Computed values

compound & space group & case & method & remark & result \\
\hline
amorphous Si$_{3}$N$_{4}$, surface groups: 4.3 NH$_{2}$/nm² + 4.3 NH/nm² & - & reaction [C6H4N3]* + MoO2Cl2 → Cl* + [C6H4N3]MoO2Cl at a full inhibitor layer of benzotriazole (bound by benzotriazole + NH2* → C6H4N3* + NH3; 3.4 per nm²), 1.16 nm² supercell, gas pressure 10 Pa & transition-state theory on optB88-vdW//r2SCAN+rVV10 & not checked against measurements; an unconfirmed saddle; its edge-sharing tetrahedra may be unusually reactive; one patch of a glass that a learned potential made; the slab has a lower form; with estimated vibrations & log10 of the net rate per site in s⁻¹, ignoring competing reactions (250 °C) -6.6; log10 of the net rate per site in s⁻¹, ignoring competing reactions (400 °C) -5.3; log10 of the net rate per site in s⁻¹, ignoring competing reactions (550 °C) -4.4 \\
IrSi & Pnma & random vacancies on the Si sublattice, concentration 12% on the silicon sublattice, 6.0 per 100 sites overall, frozen ions, orientationally averaged & PBEsol + Kubo-Greenwood & not checked against measurements; part may come from the host's own distortion; a cell changed shape, which a film might not allow & residual resistivity 198 μΩ cm; residual resistivity per defect concentration 33 μΩ cm per % of sites \\
S/Mo(110) with 7.2 S atoms nm⁻² adsorbed on the originally clean surface & - & reaction H2S(g) → S(surface) + H2(g), cell area 0.84 nm² & rev-vdW-DF2//r2SCAN+rVV10 & r2SCAN+rVV10 missed its lab check & mean reaction energy (from zero up to this coverage) -2.86 eV \\
cleavage of adsorbed SiF$_{2}$I into adsorbed SiFI and one F adatom on the Si-terminated (021) face of TiSi$_{2}$ in the C49 structure (lattice constants ordered a < c < b) & - & - & rev-vdW-DF2 & - & F-Si distance in the transition state (breaking bond) 2.09 Å; magnitude of the transition state's imaginary frequency (rigid slab) 182 cm-1; net Bader charge on the adsorbate in the transition state -0.82 e; zero-point correction to the forward barrier -0.05 eV \\
gaseous Ni(PF3)3 & - & name: tris(trifluorophosphine)nickel & PBE0-D3(BJ)//ωB97X-D3(BJ) & not checked against measurements & vertical electron affinity 1.31 eV; adiabatic electron affinity 1.76 eV; anion vertical detachment energy 2.18 eV \\
La$_{3}$Pd$_{4}$Ge$_{4}$ & Immm & r2SCAN-optimized geometry with lattice parameters a < b < c & DFT (r2SCAN) & - & ballistic conductance per area (across the (111) plane) 0.472 ×10¹⁵ S/m² \\
Sb in place of one Pd atom 3.9 Å below the Pd(100) surface & - & - & RPBE on rescaled rev-vdW-DF2 geometries & the same calculation in rev-vdW-DF2 missed its lab check on pure metals & substitution energy (Sb taken from gaseous SbH3 minus 3/2 H2, Pd returned to solid Pd) -2.94 eV \\
LiNbO3-type LiTaO$_{3}$ & - & substitutional molybdenum on the lithium site ($\mathrm{Mo_{Li}}$) & DD-RSH-CAM & - & zero phonon line (electron capture at charge +4) 3.35 eV; relaxation energy (electron capture at charge +4) 1.25 eV; mean phonon energy (electron capture at charge +4) 84 meV; lower bound on the Huang Rhys factor (electron capture at charge +4) 14.9; classical barrier to nonradiative capture (electron capture at charge +4) 0.88 eV; emission peak if radiative (electron capture at charge +4) 2.10 eV \\
amorphous In-Ga-Zn oxide (In:Ga:Zn = 1:1:4) & - & Zn atom (bonded to 4 O; 3.37 Å from the defect) at an O vacancy holding one H (charge +1; as H on metal; the missing O was bonded to 1 Ga and 3 Zn; nearest metals Ga at 1.7 Å, Zn at 1.9 Å, Zn at 2.5 Å, Zn at 2.6 Å and Zn at 3.2 Å) & HSE06 on r2SCAN geometries & such values missed their lab check; a learned potential made the glass; includes a lasting rearrangement of the glass; the sign means little, as η is near 1 & quadrupole coupling C_Q of ⁶⁷Zn -16.1 MHz \\
Cu$_{2}$O(100) with 5.6 bridging OH/nm² (model of native copper oxide) & - & reaction O-H* + RuCpEt(CO)2 → O-RuEt(CO)2* + CpH (RuCpEt(CO)2 = dicarbonyl(cyclopentadienyl)(ethyl)ruthenium), supercell area of 1.43 nm² & r2SCAN+rVV10 & - & H-C distance at the transition state (a bond that the reaction forms) 1.28 Å; Ru-O distance at the transition state (a bond that the reaction forms) 2.13 Å; O-H distance at the transition state (a bond that the reaction breaks) 1.35 Å; Ru-C distance at the transition state (a bond that the reaction breaks, shortest of 5) 2.42 Å; Ru-C distance at the transition state (a bond that the reaction breaks, longest of 5) 3.06 Å; lower bound on the transition state's imaginary frequency 868 cm-1 \\
amorphous indium gallium zinc oxide with an atomic ratio of In:Ga:Zn = 10:1:1 & - & O atom (bonded to 4 In; 3.86 Å from the defect) at interstitial H (charge +1; as a hydroxyl; nearest metals In at 2.5 Å, In at 2.6 Å, In at 2.6 Å, In at 2.9 Å and In at 3.1 Å) & HSE06 on r2SCAN geometries & such values missed their lab check; a learned potential made the glass & quadrupole coupling C_Q of ¹⁷O -3.04 MHz \\
Si$_{0.5}$Ge$_{0.5}$(100)-p(2×2) (clean, buckled dimers) & - & one impact of a neutral 25 eV Ar atom, normal incidence, impact parameters 0.80 Å to top-layer Ge and 1.81 Å to Ge at depth 1.5 Å, slab at 0 K, depth measured from the topmost host atom, positive inward & r2SCAN molecular dynamics & one trajectory, not a mean & gain in potential energy (at 35.9 fs) 4.11 eV; gain in potential energy (at 45.7 fs) 2.54 eV; gain in potential energy (at 74.6 fs) 6.85 eV; gain in potential energy (at 116 fs) 11.93 eV; gain in potential energy (at 143.8 fs) 14.60 eV; gain in potential energy (at 184.7 fs) 14.75 eV \\